Y3AlTe (C2/m) was studied in r²SCAN+rVV10, where its enthalpy of formation equals -0.77 eV/atom.
Within r²SCAN+rVV10, C8H14Cl2Cu2N4S2 (P21/c, #14) is found to have an n-type DOS effective mass of 15 m0, a 300 K effective density of conduction-band states NC of 1.4e+21 per cm³, a gap to the next-higher conduction band of 0.00 eV, a mh* of 16 m0, an effective hole mass for density of states calculations of 17 m0 and a VB effective density of states at 300 K of 1.8e+21 per cm³.
HfZrSbAs (P63mc, #186) was studied in r2SCAN, where its enthalpy of formation equals -1.03 eV/atom.
Fe6Co (I4/mmm, #139) was studied in r2SCAN, where its magnetisation μ0M equals 2.54 T and its spin polarization P at the Fermi energy equals -57 %.
Within HSE06, IrPSe (Pmn21) is found to have a calculated band gap Eg of 1.56 eV.
V3O4F2 (Pc, #7) was studied in r²SCAN+U, where its effective mass of holes at 10° to the bc-plane normal equals 6.8 m0, its hole mass along the b-axis equals 7.5 m0 and its hole band mass in a direction inclined at 10° to [001] equals 9.4 m0.
Within r2SCAN, AgPdO3 (Cmmm, #65) is found to have a d ln μ/d ln V of the magnetic moment μ of 2.26 and a modulus of hydrostatic compression of 176 GPa.
CaPuV2O8 (I-4m2, #119) was studied in r2SCAN, where its magnitude of the spin contribution to the plutonium magnetic moment in the presence of SOC equals 3.39 μB and its total ms (with SOC) equals 3.84 μB per formula unit.
DyMoO4Cl (C2/m, #12) was studied in r2SCAN, where its me* equals 1.50 m0.
Within r²SCAN+rVV10, Ag3Cl4F (Cc, #9) is found to have an occupation n_4d per Ag atom of 9.6, a DOS-weighted average of E − E_VBM over occupied Ag 4d states of -2.82 eV, an occupation n_3p per Cl atom of 5.5, a DOS-weighted average of E − E_VBM over occupied Cl 3p states of -2.88 eV, an occupation n_2p per F atom of 5.7 and a DOS-weighted average of E − E_VBM over occupied F 2p states of -3.78 eV.
Within r2SCAN, Y5Cu4Ag (P4/mmm, #123) is found to have an occupation n_4d per Y atom of 2.2, a mean energy of the filled yttrium 4d states measured from the Fermi level of -1.94 eV, an occupation n_3d per Cu atom of 9.7, a mean energy of the filled copper 3d states measured from the Fermi level of -3.14 eV, an occupation n_4d per Ag atom of 9.7 and a mean energy of the filled silver 4d states measured from the Fermi level of -5.30 eV.
Within r2SCAN, filled skutterudite EuRu4P12 is found to have a mean Bader atomic volume of europium of 17.2 Å³, a mean Bader atomic volume of ruthenium of 15.1 Å³ and a mean Bader atomic volume of phosphorus of 15.4 Å³.